Relaxed structures from a DFT study of the reaction Hf-O + H2 → Hf-H + H-O of one molecule with one Hf-O bond in amorphous Hf2Si2O5N2

They can include metastable forms, forms that only their symmetry keeps from distorting, and reference structures, such as a clean host or a free molecule. Many lattices were held, and may come from another functional. Learned potentials proposed many of the starting structures, and made any amorphous part.

A cell of the film with the gas or its products, at a minimum along the reaction's path (2 H, 20 Hf, 20 N, 50 O and 20 Si atoms), relaxed in r2SCAN+rVV10:
112
Lattice="11.4538 0.45 -0.1206 0.4542 11.0337 -0.2322 -0.1188 -0.2239 11.1051" pbc="T T T"
N 7.68 6.611 -0.124
N 7.478 10.135 -0.08
Si 10.373 0.753 -0.029
O 1.863 6.75 0.008
O 4.181 10.075 -0.049
Hf 5.312 0.287 0.087
N 4.556 7.089 0.207
Si 7.615 4.942 0.384
Hf 10.799 3.802 0.723
Hf 2.268 0.841 0.85
O 9.476 1.851 0.783
Si 6.181 6.93 0.771
Hf 3.004 8.305 0.826
O 0.503 8.583 1.034
O 0.201 0.156 1.09
O 3.071 4.308 1.322
O 8.796 4.303 1.31
O 4.132 1.404 1.359
O 0.336 4.859 1.441
N 6.269 5.295 1.383
Si 7.403 9.6 1.543
Hf 11.389 7.154 1.647
O 6.659 8.163 1.741
N 2.641 10.233 1.936
O 6.207 10.692 1.915
O 6.585 2.629 2.038
H 9.56 7.211 2.175
O 8.741 9.854 2.359
O 1.78 2.232 2.554
Hf 8.519 2.404 2.562
Hf 0.656 9.915 2.601
Si 2.823 3.551 2.711
O 1.764 7.171 2.731
O 10.484 3.521 2.88
O 4.156 8.483 2.992
Hf 6.02 4.376 3.142
H 10.095 8.509 3.144
Hf 5.444 1.29 3.255
O 4.314 3.118 3.296
Si 3.504 9.989 3.351
O 10.826 9.081 3.509
N 10.493 0.873 3.6
O 7.535 1.027 3.709
O 5.008 5.954 3.802
O 11.079 6.386 3.849
N 7.96 3.911 4
Hf 0.247 1.967 4.109
N 2.183 4.402 4.061
Hf 9.317 10.632 4.198
N 4.011 0.147 4.328
Hf 9.764 4.948 4.314
Si 4.573 7.436 4.259
Hf 1.54 6.342 4.486
N 2.122 9.938 4.465
O 5.827 8.162 4.912
O 8.266 9.127 4.926
O 5.959 2.525 5.164
N 3.207 7.424 5.254
N 10.621 3.425 5.489
O 1.925 2.222 5.589
Si 2.463 3.816 5.615
Si 7.009 8.725 5.82
Si 2.349 8.784 5.775
Hf 2.871 0.39 5.983
Hf 7.945 3.011 6.014
O 8.691 5.363 6.003
O 0.899 7.954 6.033
O 10.492 10.225 6.019
O 8.447 1.105 6.138
O 3.939 3.829 6.274
Si 5.079 2.735 6.529
O 1.704 5.015 6.474
O 6.468 10.074 6.518
O 10.009 7.536 6.66
Si 10.976 8.819 6.73
O 7.404 7.538 6.87
O 4.357 1.331 6.996
N 2.931 9.797 6.994
Si 8.717 6.606 7.078
Si 10.805 3.463 7.191
N 6.325 2.906 7.66
Hf 9.576 0.515 7.846
N 9.236 3.056 7.792
O 11.229 4.899 7.766
O 0.506 1.99 7.951
Hf 6.104 0.448 8.073
Si 1.18 5.223 8.083
O 11.109 9.49 8.216
O 0.815 6.736 8.453
N 8.769 5.851 8.595
N 8.424 10.954 8.591
Hf 3.371 9.884 9.019
O 5.359 10.397 8.965
Si 8.855 4.169 9.062
O 2.216 4.597 9.112
O 8.687 8.348 9.266
Si 6.022 3.192 9.394
N 10.701 1.038 9.543
Si 0.715 1.421 9.52
N 2.17 0.595 9.764
O 4.778 4.103 9.814
O 5.754 1.629 9.903
Si 8.557 9.844 9.876
N 7.476 3.777 10.025
Si 8.808 6.886 9.974
Hf 0.283 7.882 10.013
O 10.08 4.19 10.112
O 2.062 8.798 10.083
O 10.031 10.074 10.64
O 10.29 7.033 10.743
Hf 3.293 5.107 10.77
O 0.831 2.253 10.972

A cell of the film after the reaction (2 H, 20 Hf, 20 N, 50 O and 20 Si atoms), relaxed in r2SCAN+rVV10:
112
Lattice="11.4538 0.45 -0.1206 0.4542 11.0337 -0.2322 -0.1188 -0.2239 11.1051" pbc="T T T"
Si 10.399 0.793 -0.067
N 7.673 6.59 -0.129
O 1.976 6.828 -0.08
O 4.225 10.02 -0.077
N 7.5 10.153 -0.081
Hf 5.326 0.278 0.077
N 4.601 7.091 0.178
Si 7.598 4.917 0.357
Hf 10.813 3.946 0.744
O 9.544 1.9 0.769
Si 6.201 6.915 0.767
Hf 3.097 8.342 0.772
Hf 2.257 0.894 0.851
O 0.237 0.146 1.034
O 0.371 8.551 1.124
O 3.033 4.327 1.323
O 8.772 4.259 1.269
O 4.148 1.375 1.359
N 6.253 5.27 1.36
O 11.622 5.56 1.403
Si 7.437 9.58 1.532
O 6.677 8.15 1.731
N 2.674 10.26 1.919
O 6.239 10.661 1.921
O 6.596 2.612 2.027
Hf 11.079 7.313 1.991
O 8.815 9.722 2.33
O 1.778 2.242 2.531
Hf 8.552 2.413 2.533
Hf 0.705 9.967 2.548
H 9.305 6.445 2.644
Si 2.837 3.54 2.706
O 1.625 7.161 2.786
O 10.487 3.59 2.869
O 4.135 8.46 2.967
Hf 6.027 4.359 3.125
Hf 5.478 1.268 3.244
O 4.327 3.102 3.273
Si 3.519 9.984 3.341
O 10.9 9.108 3.547
N 10.504 0.904 3.559
O 7.579 0.974 3.636
O 4.968 5.932 3.773
N 7.948 3.901 3.982
Hf 0.218 2.018 4.118
N 2.18 4.343 4.072
O 11.113 6.504 4.1
Hf 9.7 5.065 4.236
Si 4.583 7.424 4.238
Hf 9.339 10.603 4.164
N 4.033 0.13 4.32
H 11.319 8.804 4.371
Hf 1.626 6.283 4.514
N 2.144 9.925 4.454
O 5.867 8.137 4.843
O 8.242 9.198 4.965
O 5.995 2.464 5.135
N 3.238 7.434 5.269
N 10.579 3.442 5.474
O 1.922 2.191 5.595
Si 2.482 3.77 5.629
Si 6.982 8.731 5.82
Si 2.359 8.788 5.774
Hf 2.883 0.375 5.97
Hf 7.999 3.018 5.985
O 8.676 5.402 5.974
O 0.888 7.965 6.017
O 8.501 1.111 6.091
O 10.52 10.197 6.052
O 3.981 3.798 6.226
Si 5.116 2.702 6.494
O 1.759 4.976 6.505
O 6.379 10.048 6.524
O 9.998 7.563 6.694
Si 10.999 8.807 6.824
O 7.386 7.545 6.861
O 4.363 1.322 6.981
N 2.903 9.805 7.004
Si 8.706 6.624 7.074
Si 10.804 3.502 7.166
N 6.346 2.882 7.634
O 11.206 4.956 7.725
Hf 9.577 0.533 7.827
N 9.247 3.073 7.786
O 0.538 2.087 7.961
Hf 6.087 0.436 8.066
Si 1.18 5.221 8.091
O 11.133 9.467 8.296
O 0.833 6.744 8.454
N 8.761 5.87 8.591
N 8.42 10.96 8.56
Si 8.859 4.187 9.05
Hf 3.322 9.934 9.033
O 5.323 10.415 8.962
O 2.178 4.581 9.152
O 8.645 8.363 9.255
Si 6.025 3.182 9.36
N 10.724 1.076 9.502
Si 0.719 1.498 9.52
N 2.182 0.675 9.78
O 4.778 4.096 9.776
O 5.757 1.625 9.891
Si 8.571 9.864 9.861
N 7.474 3.772 9.993
Si 8.783 6.908 9.973
O 10.08 4.242 10.105
Hf 0.313 7.81 10.109
O 1.987 8.933 10.158
O 10.027 10.129 10.628
Hf 3.319 5.114 10.762
O 10.194 7.105 10.842
O 0.801 2.316 10.993

A cell of the film with the gas or its products, at a minimum along the reaction's path (2 H, 20 Hf, 20 N, 50 O and 20 Si atoms), relaxed in r2SCAN+rVV10:
112
Lattice="11.173 -0.1768 -0.0694 -0.1798 10.9036 -0.0753 -0.0705 -0.0753 11.4822" pbc="T T T"
Si 7.151 10.183 -0.08
O 7.727 0.851 0.133
O 3.358 8.664 0.289
O 4.838 5 0.46
O 9.61 6.127 0.482
N 5.762 7.519 0.607
Hf 9.81 8.271 0.71
O 0.678 4.641 0.937
O 4.146 0.241 0.998
N 6.575 3.266 1.041
Hf 3.796 6.682 1.117
O 10.31 10.17 1.069
Si 7.465 1.9 1.391
O 6.923 9.833 1.553
O 1.327 1.443 1.652
Si 6.707 8.198 1.81
O 8.957 2.16 2.015
O 0.048 7.603 2.045
O 8.264 7.697 2.054
Si 0.357 0.22 2.152
O 3.163 4.923 2.173
Hf 1.833 3.453 2.272
Hf 10.498 5.456 2.325
Hf 5.012 3.928 2.44
O 3.603 2.395 2.49
O 6.587 1.285 2.631
Hf 3.19 0.432 2.734
O 5.8 5.71 2.893
N 3.194 7.56 2.92
N 1.246 10.11 2.9
O 8.741 5.157 3.049
N 11.016 3.562 3.177
Si 9.939 2.273 3.273
O 10.739 0.78 3.379
N 6.196 8.26 3.45
Hf 1.329 8.071 3.606
Si 4.484 8.244 3.75
N 4.311 10.003 3.654
Hf 6.365 10.623 3.685
Hf 7.401 6.379 3.81
O 2.157 3.658 4.315
O 5.361 3.619 4.395
N 0.122 6.393 4.54
O 8.272 -0.135 4.655
O 10.713 8.767 4.657
O 9.306 2.322 4.781
N 2.646 0.863 4.861
Hf 0.567 10.739 4.99
Hf 0.128 4.303 5.338
O 8.765 7.01 5.277
Si 2.299 2.412 5.371
Si 10.338 7.38 5.43
O 4.303 7.905 5.357
O 1.942 9.229 5.377
O 5.685 0.765 5.525
Si 8.986 0.911 5.663
Si 5.637 4.43 5.731
Hf 3.761 10.139 5.656
N 6.743 5.737 5.763
O 0.77 2.448 5.943
N 10.363 0.21 6.326
O 4.314 5.362 6.318
O 3.252 2.951 6.564
O 1.703 5.127 6.594
O 7.935 1.459 6.762
Si 6.302 1.61 6.815
O 5.456 9.369 6.799
N 5.888 3.288 6.976
Si 3.132 4.485 7.02
N 10.153 4.661 6.954
Hf 5.541 7.297 6.967
Hf 8.405 5.915 7.16
N 10.312 7.395 7.208
O 3.563 0.003 7.566
O 7.556 7.755 7.852
Si 10.742 0.356 7.96
Hf 0.585 6.151 7.954
H 7.228 9.771 8.179
O 1.153 0.182 8.272
O 5.91 0.985 8.254
O 7.933 4.043 8.354
Si 6.29 4.074 8.45
O 6.108 5.725 8.402
O 1.877 7.535 8.524
O 10.527 1.784 8.644
O 3.261 4.54 8.615
Hf 5.001 10.111 8.604
H 7.296 10.424 8.553
O 9.713 10.185 8.727
Si 2.63 0.435 8.841
Hf 9.935 3.574 8.815
O 4.951 7.933 8.841
Hf 9.365 8.313 8.891
O 3.066 1.927 9.259
O 8.966 6.219 9.412
N 0.388 4.925 9.572
Si 3.6 3.382 9.731
N 5.373 3.513 9.825
N 3.011 10.167 9.86
Hf 6.385 7.434 10.206
Hf 1.79 8.193 10.326
O 10.891 8.133 10.418
N 5.599 9.843 10.611
O 9.165 3.762 10.676
Si 8.772 5.297 10.773
N 8.051 8.751 10.775
O 7.113 5.396 10.904
O 2.556 3.725 10.953
Si 1.377 4.945 10.972
N 2.167 6.418 11.229
Si 6.012 4.168 11.284
Si 3.995 9.976 11.268

A cell of the film with the gas or its products, at a minimum along the reaction's path (2 H, 20 Hf, 20 N, 50 O and 20 Si atoms), relaxed in r2SCAN+rVV10:
112
Lattice="11.173 -0.1768 -0.0694 -0.1798 10.9036 -0.0753 -0.0705 -0.0753 11.4822" pbc="T T T"
Si 7.136 10.155 -0.055
O 7.716 0.829 0.134
O 3.325 8.659 0.286
O 4.818 4.974 0.446
O 9.623 6.114 0.44
N 5.746 7.497 0.617
Hf 9.845 8.26 0.643
O 0.651 4.623 0.922
O 4.074 0.242 0.988
N 6.547 3.224 1.057
Hf 3.766 6.672 1.109
O 10.311 10.153 1.087
Si 7.464 1.875 1.407
O 6.944 9.799 1.582
O 1.311 1.434 1.666
Si 6.721 8.157 1.814
O 8.966 2.152 1.998
O 0.041 7.579 2.055
O 8.258 7.624 2.051
Si 0.351 0.206 2.172
O 3.135 4.912 2.157
Hf 1.81 3.437 2.268
Hf 10.481 5.444 2.288
Hf 4.979 3.909 2.439
O 3.581 2.381 2.496
O 6.616 1.232 2.649
Hf 3.192 0.417 2.757
O 5.76 5.679 2.896
N 3.179 7.563 2.91
N 1.249 10.109 2.93
O 8.725 5.088 2.997
N 11.017 3.559 3.179
Si 9.94 2.265 3.268
O 10.733 0.771 3.392
N 6.188 8.219 3.447
Hf 1.309 8.059 3.61
Si 4.475 8.222 3.748
N 4.33 9.993 3.683
Hf 6.397 10.55 3.68
Hf 7.403 6.318 3.77
O 2.173 3.662 4.32
O 5.336 3.551 4.394
N 0.129 6.4 4.561
O 8.092 10.722 4.627
O 10.718 8.774 4.666
O 9.277 2.291 4.76
N 2.679 0.859 4.89
Hf 0.596 10.743 5.019
O 8.764 6.962 5.199
Hf 0.161 4.33 5.325
O 4.284 7.868 5.347
Si 2.301 2.41 5.375
Si 10.311 7.39 5.428
O 1.956 9.23 5.418
O 5.723 0.74 5.558
Si 9.018 0.888 5.657
Si 5.615 4.383 5.715
N 6.742 5.662 5.726
Hf 3.772 10.116 5.681
O 0.755 2.43 5.899
N 10.377 0.192 6.343
O 4.311 5.323 6.307
O 3.21 2.953 6.601
O 1.695 5.154 6.622
O 7.99 1.488 6.768
Si 6.367 1.63 6.752
O 5.477 9.319 6.769
N 10.163 4.636 6.935
Hf 5.561 7.247 6.921
N 5.869 3.248 6.988
Si 3.112 4.494 7.041
Hf 8.409 5.879 7.102
N 10.223 7.394 7.199
O 3.833 0.115 7.598
O 7.507 7.7 7.585
Si 10.871 0.358 7.944
Hf 0.531 6.218 7.94
O 1.321 0.238 8.062
O 6.166 0.974 8.328
O 7.941 4.025 8.327
O 6.1 5.702 8.395
Si 6.297 4.069 8.451
O 1.876 7.543 8.5
O 3.284 4.55 8.631
Hf 5.117 9.937 8.635
O 10.651 1.778 8.655
H 7.193 9.719 8.714
Si 2.753 0.44 8.789
H 7.04 0.969 8.76
Hf 9.975 3.552 8.773
O 4.988 7.88 8.848
Hf 9.045 8.481 8.783
O 9.935 10.177 8.779
O 3.121 1.919 9.297
O 8.78 6.357 9.414
N 0.346 4.968 9.559
Si 3.606 3.392 9.747
N 5.393 3.486 9.827
N 3.018 10.129 9.816
Hf 6.399 7.37 10.251
Hf 1.756 8.196 10.308
O 10.892 8.13 10.423
O 9.154 3.792 10.602
Si 8.757 5.327 10.723
N 5.569 9.844 10.676
N 8.04 8.719 10.833
O 2.522 3.726 10.935
O 7.101 5.363 10.939
Si 1.349 4.953 10.958
N 2.149 6.414 11.217
Si 6.007 4.136 11.301
Si 3.954 9.972 11.264

A cell of the film after the reaction (2 H, 20 Hf, 20 N, 50 O and 20 Si atoms), relaxed in r2SCAN+rVV10:
112
Lattice="11.173 -0.1768 -0.0694 -0.1798 10.9036 -0.0753 -0.0705 -0.0753 11.4822" pbc="T T T"
Si 7.142 10.163 -0.06
O 7.74 0.826 0.156
O 3.345 8.648 0.301
O 4.812 4.938 0.377
O 9.62 6.109 0.442
N 5.757 7.485 0.598
Hf 9.849 8.264 0.639
O 0.658 4.62 0.923
O 4.077 0.245 0.994
N 6.556 3.208 1.052
Hf 3.789 6.655 1.103
O 10.303 10.157 1.097
Si 7.484 1.867 1.42
O 6.935 9.796 1.578
O 1.304 1.443 1.667
Si 6.719 8.155 1.802
O 8.98 2.165 2.011
O 8.253 7.619 2.049
O 3.155 4.895 2.138
O 0.038 7.575 2.058
Si 0.349 0.21 2.173
Hf 1.813 3.433 2.274
Hf 10.484 5.442 2.283
Hf 4.989 3.894 2.426
O 3.584 2.377 2.499
O 6.632 1.236 2.666
Hf 3.192 0.413 2.761
O 5.769 5.675 2.844
N 3.186 7.547 2.907
N 1.253 10.112 2.921
O 8.73 5.086 2.997
N 11.022 3.56 3.194
Si 9.943 2.266 3.29
O 10.739 0.772 3.403
N 6.184 8.211 3.437
Hf 1.319 8.066 3.603
Si 4.474 8.223 3.742
N 4.334 9.993 3.676
Hf 6.398 10.547 3.686
Hf 7.399 6.318 3.753
O 2.189 3.667 4.325
O 5.353 3.568 4.38
N 0.15 6.411 4.566
O 10.715 8.788 4.648
O 8.085 10.703 4.645
O 9.261 2.276 4.772
N 2.681 0.858 4.889
Hf 0.592 10.749 5.022
O 8.781 6.966 5.167
Hf 0.189 4.345 5.325
O 4.286 7.886 5.348
Si 2.309 2.408 5.377
Si 10.325 7.406 5.415
O 1.952 9.23 5.406
O 5.711 0.747 5.589
Si 9 0.877 5.677
Si 5.625 4.398 5.704
N 6.741 5.685 5.725
Hf 3.777 10.11 5.68
O 0.761 2.43 5.895
O 4.312 5.327 6.295
N 10.369 0.188 6.354
O 3.221 2.949 6.603
O 1.711 5.156 6.64
O 7.971 1.462 6.792
Si 6.356 1.637 6.791
O 5.504 9.335 6.768
N 10.181 4.643 6.922
Hf 5.554 7.259 6.926
N 5.888 3.278 6.98
Si 3.129 4.491 7.043
Hf 8.451 5.905 7.054
N 10.221 7.405 7.184
O 3.769 0.027 7.603
O 7.494 7.678 7.585
Hf 0.535 6.235 7.94
Si 10.851 0.363 7.959
O 1.297 0.241 8.089
O 7.942 4.111 8.303
O 6.041 1.057 8.359
Si 6.303 4.118 8.43
O 5.999 5.722 8.453
O 1.882 7.547 8.504
O 3.318 4.536 8.635
Hf 5.141 9.96 8.634
O 10.648 1.793 8.652
H 7.22 9.707 8.694
Si 2.731 0.407 8.806
Hf 9.969 3.562 8.759
O 4.986 7.913 8.848
Hf 9.006 8.51 8.782
O 9.931 10.184 8.805
H 5.832 1.757 9.042
O 3.164 1.888 9.284
O 8.77 6.39 9.427
N 0.344 4.976 9.555
Si 3.605 3.371 9.744
N 5.437 3.391 9.796
N 3.002 10.12 9.846
Hf 6.401 7.349 10.229
Hf 1.773 8.19 10.321
O 10.92 8.132 10.451
O 9.149 3.798 10.583
Si 8.76 5.335 10.714
N 5.571 9.875 10.675
N 8.039 8.722 10.828
O 2.505 3.697 10.915
O 7.1 5.341 10.921
Si 1.351 4.947 10.953
N 2.171 6.396 11.215
Si 6.025 4.101 11.283
Si 3.959 9.969 11.274

A cell of the film with the gas or its products, at a minimum along the reaction's path (2 H, 20 Hf, 20 N, 50 O and 20 Si atoms), relaxed in r2SCAN+rVV10:
112
Lattice="11.4538 0.45 -0.1206 0.4542 11.0337 -0.2322 -0.1188 -0.2239 11.1051" pbc="T T T"
O 4.326 9.973 -0.202
O 1.977 6.805 -0.145
N 7.458 10.056 -0.142
Hf 5.376 0.288 -0.049
Si 10.396 0.777 -0.014
N 7.758 6.6 -0.033
N 4.609 7.036 0.158
Si 7.675 4.91 0.437
Hf 3.121 8.393 0.636
Hf 2.312 0.927 0.834
O 9.488 1.855 0.81
Hf 10.872 3.9 0.78
Si 6.186 6.855 0.778
O 0.715 8.616 0.966
O 0.257 0.211 1.071
O 4.217 1.384 1.279
O 3.019 4.325 1.352
O 8.858 4.313 1.385
O 0.211 5.081 1.412
N 6.306 5.237 1.418
Si 7.342 9.498 1.456
Hf 11.281 7.402 1.747
O 6.565 8.108 1.754
N 2.782 10.259 1.836
O 6.245 10.656 1.865
O 6.671 2.584 2.111
O 8.765 9.533 2.165
O 1.795 2.228 2.553
Hf 8.631 2.32 2.635
Hf 0.766 9.978 2.563
Si 2.817 3.562 2.739
O 1.657 7.013 2.734
O 10.565 3.528 2.921
O 4.121 8.409 2.964
Hf 5.516 1.236 3.207
Hf 6.051 4.317 3.189
O 10.978 9.093 3.248
O 4.309 3.09 3.281
Si 3.574 9.962 3.279
N 10.477 0.871 3.564
O 10.761 6.494 3.584
O 7.648 0.843 3.686
O 5.016 5.902 3.829
Hf 9.392 10.274 3.929
N 8.021 3.863 4.043
N 2.094 4.387 4.078
Hf 0.268 1.921 4.154
Si 4.487 7.366 4.247
N 4.1 0.088 4.282
Hf 9.762 4.902 4.342
N 2.164 9.964 4.378
Hf 1.355 6.31 4.492
O 8.166 8.985 4.794
O 5.65 8.144 5.013
O 6 2.577 5.115
N 3.053 7.359 5.165
N 10.627 3.356 5.538
O 1.989 2.186 5.582
Si 2.478 3.798 5.615
Si 2.295 8.789 5.69
H 11.301 5.658 5.815
H 10.915 6.312 5.806
Si 6.941 8.688 5.786
Hf 2.99 0.369 5.935
O 8.68 5.363 6.047
O 0.799 8.018 5.97
O 10.341 10.246 5.965
Hf 7.942 3.057 6.106
O 3.978 3.878 6.188
O 8.051 1.122 6.51
Si 5.114 2.802 6.48
O 1.757 4.949 6.538
O 6.504 10.07 6.476
O 9.927 7.606 6.686
Si 10.902 8.891 6.712
O 4.435 1.38 6.937
O 7.341 7.519 6.864
N 2.941 9.779 6.903
Si 8.662 6.621 7.112
Si 10.834 3.426 7.235
N 6.324 3.084 7.628
O 11.259 4.855 7.825
Hf 6.306 0.528 7.921
Hf 9.56 0.551 7.862
N 9.273 3.057 7.852
O 0.544 1.962 7.957
Si 1.221 5.17 8.125
O 11.131 9.527 8.187
O 0.823 6.693 8.413
N 8.787 5.866 8.626
N 8.478 10.948 8.659
O 5.414 10.503 8.826
Hf 3.455 9.958 8.913
Si 8.891 4.184 9.107
O 2.24 4.532 9.149
O 8.715 8.336 9.249
Si 6.053 3.236 9.381
Si 0.738 1.429 9.537
N 10.717 1.054 9.557
N 2.211 0.631 9.775
O 5.853 1.647 9.8
O 4.8 4.097 9.852
O 2.129 8.842 9.925
Si 8.609 9.818 9.899
Si 8.837 6.9 10.007
Hf 0.388 7.861 9.976
N 7.508 3.788 10.056
O 10.092 4.248 10.171
O 10.059 10.084 10.693
Hf 3.308 5.097 10.789
O 10.284 7.158 10.816
O 0.852 2.307 10.968

A cell of the film after the reaction (2 H, 20 Hf, 20 N, 50 O and 20 Si atoms), relaxed in r2SCAN+rVV10:
112
Lattice="11.4538 0.45 -0.1206 0.4542 11.0337 -0.2322 -0.1188 -0.2239 11.1051" pbc="T T T"
O 10.389 7.348 -0.242
O 2.061 6.828 -0.075
N 7.534 10.079 -0.126
Hf 5.424 0.266 -0.048
Si 10.484 0.791 -0.013
O 0.95 2.584 -0.035
N 7.794 6.555 -0.036
N 4.686 6.992 0.143
Si 7.682 4.871 0.449
Hf 3.261 8.384 0.613
O 9.62 1.932 0.789
Si 6.25 6.829 0.787
Hf 2.305 0.959 0.933
Hf 10.834 3.95 0.875
O 0.305 0.169 1.118
O 0.541 8.569 1.074
O 4.252 1.31 1.314
O 8.819 4.232 1.434
O 2.957 4.324 1.378
N 6.325 5.213 1.438
Si 7.434 9.485 1.461
O 6.634 8.097 1.743
N 2.82 10.205 1.836
Hf 10.814 7.606 1.937
O 6.312 10.612 1.876
O 11.019 5.592 1.99
O 6.701 2.538 2.095
O 8.884 9.471 2.167
O 1.84 2.22 2.628
Hf 8.651 2.244 2.628
Hf 0.79 9.905 2.602
Si 2.864 3.549 2.782
O 10.572 3.358 2.927
O 1.21 6.948 2.929
O 4.128 8.338 2.966
Hf 5.545 1.2 3.198
Hf 6.119 4.275 3.217
O 4.372 3.074 3.257
O 9.227 6.864 3.261
Si 3.607 9.916 3.287
O 10.946 9.103 3.439
N 10.475 0.782 3.579
O 7.641 0.781 3.675
H 8.738 7.561 3.786
Hf 9.747 5.021 3.949
O 5.105 5.878 3.887
N 8.097 3.786 4.009
Hf 9.425 10.335 4.048
N 4.6 11.07 4.042
N 2.224 4.379 4.137
Hf 0.236 1.836 4.263
Si 4.567 7.346 4.279
N 2.21 9.936 4.399
Hf 1.496 6.252 4.658
O 8.237 8.852 4.729
H 11.158 6.012 4.926
O 5.717 8.182 4.999
O 6.087 2.616 5.088
N 3.161 7.376 5.233
O 2.025 2.16 5.625
N 10.563 3.166 5.583
Si 2.54 3.76 5.676
Si 2.361 8.796 5.74
Si 7.04 8.618 5.789
Hf 3.056 0.366 5.934
O 8.816 5.303 5.937
O 10.38 10.189 6.025
Hf 8.134 3.08 6.066
O 0.9 8.013 6.058
O 4.037 3.826 6.257
O 8.176 1.112 6.458
Si 5.23 2.786 6.471
O 6.709 10.014 6.5
O 1.812 4.93 6.584
O 10.032 7.545 6.698
O 7.441 7.41 6.804
Si 10.974 8.836 6.779
O 4.555 1.335 6.873
N 2.984 9.819 6.94
Si 8.792 6.524 7.033
Si 10.879 3.429 7.237
N 6.419 3.028 7.639
O 11.238 4.913 7.742
Hf 6.37 0.515 7.923
Hf 9.63 0.552 7.875
N 9.35 3.032 7.921
O 0.658 2.094 8.052
Si 1.211 5.166 8.146
O 11.172 9.489 8.252
O 0.864 6.688 8.497
N 8.818 5.834 8.6
N 8.542 10.969 8.671
O 5.425 10.525 8.8
Hf 3.454 10.005 8.962
Si 8.94 4.175 9.135
O 2.196 4.521 9.216
O 8.745 8.333 9.267
Si 6.105 3.205 9.375
N 10.825 1.053 9.56
Si 0.802 1.505 9.603
O 5.908 1.621 9.821
O 4.831 4.054 9.847
N 2.271 0.695 9.888
Si 8.672 9.827 9.896
Si 8.851 6.874 9.982
O 2.123 8.899 10.015
N 7.552 3.759 10.073
Hf 0.418 7.831 10.081
O 10.112 4.324 10.256
O 10.104 10.119 10.703
Hf 3.354 5.067 10.801
O 4.335 9.642 10.856

A cell of the film with the gas or its products, at a minimum along the reaction's path (2 H, 20 Hf, 20 N, 50 O and 20 Si atoms), relaxed in r2SCAN+rVV10:
112
Lattice="11.173 -0.1768 -0.0694 -0.1798 10.9036 -0.0753 -0.0705 -0.0753 11.4822" pbc="T T T"
O 7.753 0.896 0.11
O 3.369 8.705 0.304
O 4.845 5.016 0.439
O 9.612 6.153 0.466
N 5.782 7.541 0.574
Hf 9.802 8.314 0.699
O 0.68 4.669 0.926
O 4.128 0.301 0.981
N 6.588 3.296 1.037
Hf 3.815 6.707 1.092
O 10.319 10.208 1.062
Si 7.486 1.931 1.374
O 6.954 9.866 1.516
O 1.341 1.478 1.641
Si 6.733 8.23 1.762
O 8.978 2.198 1.997
O 0.056 7.634 2.017
O 8.28 7.718 2.027
Si 0.372 0.255 2.14
O 3.172 4.953 2.159
Hf 1.843 3.491 2.264
Hf 10.491 5.49 2.311
Hf 5.028 3.952 2.432
O 3.614 2.433 2.496
O 6.61 1.301 2.605
Hf 3.202 0.47 2.727
O 5.763 5.75 2.898
N 3.203 7.597 2.884
N 1.26 10.136 2.882
O 8.731 5.193 3.038
N 11.03 3.605 3.163
Si 9.962 2.309 3.251
O 10.763 0.818 3.367
N 6.222 8.299 3.394
Hf 1.34 8.089 3.576
N 4.332 10.043 3.628
Si 4.511 8.284 3.682
Hf 6.401 10.635 3.651
Hf 7.383 6.403 3.803
O 2.168 3.684 4.314
O 5.465 3.583 4.362
N 0.117 6.423 4.522
O 8.31 -0.097 4.613
O 10.729 8.787 4.633
O 9.338 2.365 4.76
N 2.654 0.884 4.859
Hf 0.595 10.739 4.968
Hf 0.131 4.336 5.325
O 8.748 7.06 5.254
O 4.388 7.922 5.269
Si 2.293 2.431 5.367
Si 10.328 7.41 5.41
O 1.982 9.229 5.357
O 5.732 0.73 5.534
Si 9.029 0.943 5.623
Hf 3.8 10.158 5.638
Si 5.682 4.381 5.717
N 6.758 5.722 5.762
O 0.773 2.503 5.95
O 4.336 5.299 6.243
N 10.406 0.241 6.286
O 3.244 2.949 6.568
O 1.717 5.18 6.599
O 7.997 1.498 6.73
Si 6.368 1.562 6.827
H 3.35 7.283 6.829
O 5.411 9.339 6.833
N 10.15 4.693 6.945
N 5.899 3.236 6.982
Si 3.137 4.489 6.996
Hf 5.489 7.272 6.967
Hf 8.406 5.957 7.148
N 10.286 7.424 7.187
O 3.552 0.031 7.559
H 3.333 7.322 7.59
Si 10.723 0.377 7.934
O 7.526 7.776 7.892
Hf 0.548 6.172 7.955
O 6.062 0.854 8.25
O 1.118 0.161 8.308
O 7.928 4.084 8.344
Si 6.284 4.068 8.437
O 6.052 5.714 8.385
O 10.547 1.811 8.616
O 3.283 4.563 8.592
O 1.741 7.62 8.589
Hf 4.948 10.092 8.622
O 9.593 10.246 8.646
Si 2.606 0.45 8.835
Hf 9.927 3.588 8.797
O 4.977 7.952 8.899
Hf 9.327 8.371 8.87
O 3.053 1.945 9.245
O 8.963 6.254 9.407
N 0.38 4.941 9.564
Si 3.599 3.399 9.714
N 5.375 3.501 9.816
N 2.986 10.188 9.866
Hf 6.431 7.423 10.177
O 10.852 8.201 10.418
Hf 1.744 8.251 10.393
N 5.588 9.925 10.607
O 9.171 3.779 10.661
N 8.047 8.801 10.742
Si 8.782 5.316 10.758
O 2.557 3.757 10.932
O 7.119 5.397 10.876
Si 1.375 4.974 10.96
N 2.163 6.45 11.222
Si 6.015 4.175 11.268
Si 3.992 10.02 11.269
Si 7.083 10.16 11.364
